First-principles data

Task: estimate the N12 result for the tetragonal intermetallic La₂Rh₂Au(100) surface (P4/mbm) (11.1 Å film) (remark: doubtful: it includes the strain energy of another functional's geometry).
Answer: surface energy γ 1.20 J m-2

Q: What does revTPSS give for lanthanum incorporated on the calcium sublattice in orthorhombic CaAgTaS₄ (calcium silver tantalum sulfide) (Cmcm) (1 in 4) (remark: doubtful: it includes the strain energy of another functional's geometry)?
A: The substitution energy is 0.55 eV.

Q: What does HSE06 give for a neutral Ga vacancy in InGaAl2N4 (P-42c) (32-atom cell) (remark: doubtful: the moment doesn't fit the electron count, so bands are partly filled on this k-mesh)?
A: The calculated largest E_g near the Fermi energy is 1.567 eV, the calculated HOMO-LUMO energy gap ΔE_HL is 0.000 eV, the total spin magnetic moment of the cell is 0.500 μ_B and the maximum atom-resolved spin moment is 0.089 μ_B.

Task: estimate the r²SCAN result for Ga substituting for Zn in BaZnP2O7 (P-1) (1 in 4).
Answer: total spin magnetic moment of the cell 1 μ_B and maximum atom-resolved spin moment 0.258 μ_B

Q: What does PET-OMat-S (machine-learned potential) give for the (11-20) surface of LaPtPdIn (R3m) (6.9 Å film)?
A: The surface energy γ is 0.89 J m-2.

Task: estimate the HISS result for neutral interstitial oxygen in triclinic In₅AlPSb₅ (P1) (36-atom cell).
Answer: calculated largest E_g near the Fermi energy 0.904 eV and calculated HOMO-LUMO energy gap ΔE_HL 0.904 eV

Q: What does r²SCAN give for the (112̄0) face of rhombohedral PrTlTe₂ (praseodymium thallium telluride) (R3̄m) (4.5 Å film)?
A: The surface energy γ is 0.35 J m-2.

Task: estimate the LDA result for the orthorhombic intermetallic ScPtGa(010) surface (Pnma) (8.7 Å film).
Answer: calculated energy gap 0.00 eV

Task: estimate the mBEEF result for tetragonal RbNaO (rubidium sodium oxide) (P4/nmm).
Answer: calculated largest E_g near the Fermi energy 3.132 eV and calculated HOMO-LUMO energy gap ΔE_HL 3.132 eV

Task: estimate the PBEsol result for Mo2OsTe4 (P-1) (remark: doubtful: the gap is so narrow that the bands may be inverted).
Answer: electron effective mass m* 0.64 m_0

Task: estimate the PBEsol result for Pt3Cu16Au2Zn3 (C2) (far pair).
Answer: density of states within about 0.4 eV of the Fermi energy 0.342 states/eV per atom and defect–defect interaction energy (negative if attractive) -0.043 eV

Task: estimate the MACE-MPA-0 (machine-learned potential) result for copper incorporated on the palladium sublattice (site 2 of 3) in tetragonal La₂Pd₄BiSb₃ (lanthanum palladium bismuth antimonide) (P4̄m2) (1 in 16).
Answer: substitution energy 0.85 eV

Task: estimate the PBEsol result for the (101̄0) face of hexagonal HfPtGe (hafnium platinum germanide) (P6̄2m) (11.6 Å film).
Answer: work function Φ 3.82 eV

Task: estimate the PBEsol result for a neutral Mo-on-Nb antisite (site 1 of 2) in Nb2MoVS8 (Pmm2) (24-atom cell).
Answer: density of states within about 0.4 eV of the Fermi energy 0.429 states/eV per atom, spin polarization near the Fermi level -9.05 %, total spin magnetic moment of the cell 2.696 μ_B and maximum atom-resolved spin moment 1.069 μ_B

Task: estimate the r²SCAN+SOC result for tetragonal intermetallic Zr₂AgIn (P4/mmm).
Answer: density of states within about 0.4 eV of the Fermi energy 0.763 states/eV per atom

Task: estimate the HSE06 result for Pd substituting for Ag (site 1 of 5) in Au3Ag12Cu (P4/mmm) (1 in 24).
Answer: density of states within about 0.4 eV of the Fermi energy 0.267 states/eV per atom

Task: estimate the PBEsol result for the (100) face of tetragonal FePdP (iron palladium phosphide) (P4/nmm) (9.0 Å film).
Answer: density of states within about 0.2 eV of the Fermi energy 0.851 states/eV per atom, spin polarization near the Fermi level -13.67 % and maximum atom-resolved spin moment 1.701 μ_B

Q: What does PBEsol give for tin incorporated on the aluminum sublattice in tetragonal LaRhAl₄Si₂ (lanthanum rhodium aluminum silicide) (P4/mmm) (1 in 16)?
A: The density of states within about 0.4 eV of the Fermi energy is 0.317 states/eV per atom.

Q: What does PBEsol give for a (10-10) film of Hf6Sn2Ge (about 13 Å thick (on the ordered crystal's own axes))?
A: The lattice parameter a is 3.772 Å, the lattice parameter b is 7.544 Å, the average nearest-neighbor distance is 2.791 Å and the vertical distance between the top and bottom atoms is 11.19 Å.

Task: estimate the r²SCAN+rVV10 result for a neutral platinum monovacancy in tetragonal La₂Ir₂Pt₂P₃ (lanthanum iridium platinum phosphide) (I4̄m2) (36-atom cell).
Answer: density of states within about 0.4 eV of the Fermi energy 0.346 states/eV per atom

Task: estimate the SevenNet-0 (machine-learned potential) result for Cr2FeAl (F-43m).
Answer: G_Hill 23.39 GPa, Hill-averaged Young's modulus 66.90 GPa, C11 206.5 GPa, C12 136.8 GPa, C44 17.81 GPa and ν_H 0.430

Q: What does LDA give for a neutral barium monovacancy (site 2 of 5) in orthorhombic Ba₃Ge₄ (barium germanide) (Cmmm) (28-atom cell, Ba-rich) (remark: doubtful: it includes the strain energy of another functional's geometry)?
A: The energy of formation is 3.31 eV.

Q: What does HSE06 give for a neutral rhodium monovacancy in tetragonal ordered Rh₂ZnSn₀.₅Si₀.₅ (P4/mmm) (32-atom cell)?
A: The density of states within about 0.4 eV of the Fermi energy is 0.234 states/eV per atom.

Task: estimate the r²SCAN result for a neutral magnesium-on-tin antisite defect (site 1 of 2) in trigonal MgPb₃Sn₂Se₆ (magnesium lead tin selenide) (P3m1) (36-atom cell).
Answer: mean radial displacement of the defect's first coordination shell (positive outward) -0.177 Å and maximum host-atom displacement 0.195 Å